Computed values

According to r²SCAN, MgCu2SnOSe3 [Cm] (remark: without LO-TO splitting) has a highest-frequency Γ mode without LO–TO splitting of 528 cm^-1.

At the GGA-PBEsol level, tetragonal TiMoN [P4/nmm] (using the HfMoN cell parameters) (remark: without LO-TO splitting) shows a highest-frequency Γ mode without LO–TO splitting of 554 cm^-1.

At the PET-OMat-S (machine-learned potential) level, CuGa2PSe2 [I-4m2] shows a ΔHf of -0.45 eV atom⁻¹.

According to optPBE-vdW, orthorhombic CdPb2S3 [Immm] has a harmonic mean of the directional hole effective masses of 0.285 m_0.

According to SevenNet-0 (machine-learned potential), rhombohedral NaRhF6 [R-3] (-0.8% (0001) biaxial strain) (remark: doubtful: it relaxed to a cell whose proportions differ from the given one's by over 8%; without LO-TO splitting) has a highest-frequency Γ mode without LO–TO splitting of 600 cm^-1.

According to GGA-PBEsol, tetragonal AgCu2AlO4 [I-42m] has a ΔHf of -1.10 eV atom⁻¹.

According to GGA-PBEsol, orthorhombic ordered LaZn0.5Cd0.5 [Pmm2] (remark: without LO-TO splitting) has a highest-frequency Γ mode without LO–TO splitting of 138 cm^-1.

At the rVV10 level, trigonal Ti2TaS5Se [P3m1] shows a lowest optical phonon frequency at Γ (imaginary shown as negative) of 26.00 cm^-1.